Simulation summary

HISS gives substitutional W on an Hf site near the amorphous HfO2/amorphous SiO2 interface (at a depth of 0.3 Å in amorphous HfO2 from interface 2, 7-fold coordinated by O) (remark: one site in one model; shallow levels aren't counted; includes a wider rearrangement of the stack) a stable charge with the Fermi level at the VBM of amorphous HfO2 of 2 e and a stable charge with the Fermi level at the CBM of amorphous HfO2 of -4 e.